orthorhombic Mg₂ScSn₃ in No. 65 by r2SCAN+D3(BJ)-ATM → volume 22.6 Å³/atom
LiLuC2O6 in R-3 by DD-r2SCANH → calculated widest gap near the Fermi level 8.776 eV, calculated gap between filled and empty levels 8.776 eV
triclinic ordered Al₀.₅Ga₀.₅PTe₂Se₂ in No. 1 by HSE06 → formation energy -0.25 eV/atom
Zr4CuAs in P4/mcc by HSE12 → calculated band gap 0.00 eV
trigonal SnSi₅ in No. 156 by LDA → density of states within about 0.4 eV of the Fermi level 0.097 states/eV per atom
NiAuIn2 in P-3m1 by PET-OMat-S (machine-learned potential) (remark: without LO-TO splitting) → highest zone-center phonon frequency 196 cm-1
(100) tetragonal CaAuZn₃ surface in No. 107, t_film = 6.1 Å by PET-OMat-S (machine-learned potential) → surface energy 0.74 J/m2
Cr4Fe5 in I4/mmm by PBEsol → volume 10.9 Å³/atom
monoclinic Ag₂CdP₂S₆ in No. 15, two-dimensional (2D) nanosheet, number of layers: 1 by rVV10 (remark: doubtful) → hole mass (harmonic mean over directions) 0.521 m_e
tetragonal CsKPdH₄ in No. 119, substitutional Sr on the Cs site, 1 of 4 replaced by PBEsol → calculated widest gap near the Fermi level 2.353 eV, calculated gap between filled and empty levels 0.000 eV
monoclinic MgGaAlSe₂Te₂ in No. 5 by PBEsol → formation energy -0.65 eV/atom
ZrNb₂C₂, slab cut parallel to the (100) plane, around 10 Å in thickness, indices relative to the ordered structure's axes, outermost C exchanged for Ge by PBEsol → density of states within about 0.2 eV of the Fermi level 0.623 states/eV per atom
tetragonal Ti₃MoRh₂ in No. 123 by vdW-DF3-opt1 (remark: doubtful: it includes the strain energy of another functional's geometry) → formation energy -0.63 eV/atom
Al4Ga3B3P8As2 in Cm by PBEsol (remark: doubtful: it relaxed to a cell whose proportions differ from the given one's by over 8%) → volume 17.8 Å³/atom
CsMnBiCl6 in P312, (11-20) surface, 6.8 Å film by PBEsol → electron affinity 3.65 eV
orthorhombic Sc₅PBi₃As in No. 44 by r2SCAN → density 6.599 g/cm³, mean distance to the nearest neighbour 2.789 Å, lattice constant a 4.009 Å, lattice constant b 5.818 Å, lattice constant c 20.66 Å, mean distance from Bi to its 6 nearest neighbours 2.968 Å
tetragonal Ta₂Pt₉Ag in No. 123, neutral missing Pt atom (site 1 of 4), calculated in a cell of 24 atoms by HSE06 → density of states within about 0.4 eV of the Fermi level 0.349 states/eV per atom
MoCl4 in C2/m by vdW-DF (remark: doubtful: the gap is so narrow that the bands may be crossed or inverted) → calculated band gap 0.06 eV
hexagonal LaPtAs in No. 194 by vdW-DF-cx → density of states within about 0.4 eV of the Fermi level 0.351 states/eV per atom
(010) monoclinic Ge₅Si surface in No. 11, hydrogen-terminated film, 6.0 Å thick by SCAN → ionization energy 4.78 eV
(110) tetragonal ZnIn₈ surface in No. 139, t_film = 14.0 Å by r2SCAN (remark: doubtful) → density of states within about 0.2 eV of the Fermi level 0.358 states/eV per atom
BaSr2Ca3 in P4/mmm, neutral N interstitial, 24-atom cell by PBEsol → density of states within about 0.4 eV of the Fermi level 1.354 states/eV per atom
orthorhombic Pd₈AgZn₂ in No. 71 by HSEsol → calculated band gap 0.00 eV
tetragonal RuPb₂ in No. 136 by r2SCAN+rVV10+SOC → density of states within about 0.4 eV of the Fermi level 0.459 states/eV per atom